Q: What does scalar-relativistic MP2 give for the isolated neutral B–Br diatomic system (lowest electronic state found, relative to the separate atoms) (remark: not checked against measurements)?
A: The interaction energy (0.4 Å apart) is 756.5 eV, the interaction energy (0.45 Å apart) is 545.7 eV, the interaction energy (0.5 Å apart) is 401.6 eV, the interaction energy (0.6 Å apart) is 231.6 eV, the interaction energy (0.7 Å apart) is 143.1 eV and the interaction energy (0.8 Å apart) is 91.10 eV.

Q: What does r²SCAN-D4//ωB97X-D3(BJ) give for gaseous Mo(OAc)2⁻ (sextet, anion of: bis(acetato)molybdenum) (remark: a ground state's spin is unsure)?
A: The electronic energy of the quartet relative to the sextet is 0.10 eV.

Q: What does PBEsol on HSE06 geometries give for the Mg(Hf)–H(i) complex in monoclinic hafnium oxide (charge 0, spin 1/2, about C1 symmetry, nucleus: H with 1 O at 0.99 Å, 1 Mg at 2.09 Å and 1 Hf at 2.48 Å, part of the defect, 2.93 Å from the atom with the most spin) (remark: this charge is never the stable one)?
A: The isotropic ¹H hyperfine coupling a is -0.61 MHz, the axial ¹H hyperfine coupling b (A∥ = a + 2b) is 1.89 MHz and the net spin on the atom (in its Voronoi cell) is 0.000 electrons.

Task: estimate the ωB97M-V//PBE0-D3(BJ) result for the gas-phase reaction TiI4 + H2S → TiI3(SH) + HI (remark: not checked against measurements).
Answer: reaction enthalpy at 298 K 40.8 kJ/mol, Gibbs energy of reaction at 298 K and 1 bar 34 kJ/mol, Gibbs energy of reaction at 500 K and 1 bar 28 kJ/mol and Gibbs energy of reaction at 700 K and 1 bar 21 kJ/mol

Q: What does B2GP-PLYP-D3(BJ)//ωB97X-D3(BJ) give for the dissociative attachment process e + SiF2BrI → F⁻ + SiFBrI in the gas phase (remark: not checked against measurements)?
A: The thermochemical threshold energy at 0 K is 3.10 eV.

Task: estimate the HSE06 on r²SCAN geometries result for an O atom (bonded to 2 In and 1 Zn; 2.85 Å from the defect) at an O vacancy holding two H (charge +2; as one H on metal and a hydroxyl; the missing O was bonded to 2 Ga and 1 Zn; nearest metals Ga at 1.9 Å, Ga at 2.0 Å, Zn at 2.9 Å, Ga at 3.3 Å and Ga at 3.3 Å) in non-crystalline In–Ga–Zn oxide with [In]:[Ga]:[Zn] = 1:3:2 (remark: such values missed their lab check; a learned potential made the glass).
Answer: quadrupole coupling C_Q of ¹⁷O 6.55 MHz

Q: What does r²SCAN ΔSCF give for an In atom (neighbours O at 2.08, 2.16, 2.21, 2.21, 2.23 and 2.27 Å; nearest metal In at 3.23 Å) in In2O3 in the amorphous phase (defect-free, quenched sample 2) (remark: not checked against measurements; a learned potential made the glass)?
A: The core-level In 3d binding-energy shift (relative to its element's mean in the defect-free film) is -0.08 eV.

Task: estimate the ωB97M-V//ωB97X-D3(BJ) result for the dissociation of gaseous PH2(SH) into PH2 and SH (remark: not checked against measurements).
Answer: bond dissociation energy at 0 K 2.84 eV

Task: estimate the DD-r²SCAN result for Zn(In) in IGZO (space group P2/m, monoclinic) (with its cations ordered, in its lowest form at each charge) (remark: the supercell may bias an open shell's anisotropy; not checked against measurements).
Answer: lowest principal value of the elastic dipole (positive if it expands the crystal) (charge +1, Fermi level at the valence band top) -6.8 eV, middle principal value of the elastic dipole (positive if it expands the crystal) (charge +1, Fermi level at the valence band top) -1.9 eV and highest principal value of the elastic dipole (positive if it expands the crystal) (charge +1, Fermi level at the valence band top) 3.1 eV

Task: estimate the DFT (PBEsol) result for the Al adatom on Al/Cu-terminated C2/m CuAl(100) (ideal cut, lowest-energy termination, cell with β = 125°) (remark: not checked against measurements; this ideal face wouldn't be stable in equilibrium).
Answer: effective formation energy (against the bulk, stoichiometric crystal at 300 °C) 0.32 eV

Task: estimate the ωB97M-V without VV10//ωB97X-D3(BJ) result for gaseous ZrF4 (name: zirconium tetrafluoride) (remark: not checked against measurements).
Answer: mean static electronic polarizability 5.20 Å³

Q: What does rev-vdW-DF2//r²SCAN+rVV10 give for the removal of one surface atom as IrF4(g) on initially bare Ir(111), after adsorbing 11.8 F per nm² (0.76 nm² cell) (remark: not checked against measurements; an upper bound)?
A: The removal energy (at the easiest site found, with any ligands taken from the surface) is 4.36 eV.

Task: estimate the CCSD(T)//ωB97X-D3(BJ) result for the gas-phase dissociative electron attachment e⁻ + CF3CF2CH3 → CF3CF2CH2 + H⁻ (parent molecule: 1,1,1,2,2-pentafluoropropane) (remark: not checked against measurements).
Answer: thermochemical threshold energy at 0 K 3.75 eV

Q: What does CCSD(T)//PBE0-D3(BJ) give for the gas-phase reaction LaCp3 + H2O → LaCp2(OH) + CpH (remark: not checked against measurements; the saddle lies below the separated products; the barrier from the reactants' complex may be much higher)?
A: The activation enthalpy at 298 K (one step, from separated reactants) is 36.7 kJ/mol.

Q: What does ωB97M-V//ωB97X-D3(BJ) give for gaseous AsHBr (name: bromohydridoarsenic)?
A: The change in the cation's energy on relaxing from the neutral's geometry is -0.11 eV and the change in the anion's energy on relaxing from the neutral's geometry is -0.12 eV.

Q: What does DFT (r2SCAN) give for P at the (10-12)[1-210] symmetric tilt grain boundary in hcp Ru (substituting for Ru 3.4 Å from the boundary plane, one solute atom per 0.69 nm²) (remark: this method missed its lab check)?
A: The segregation energy from a substitutional site in bulk Ru (negative if bound) is -0.01 eV.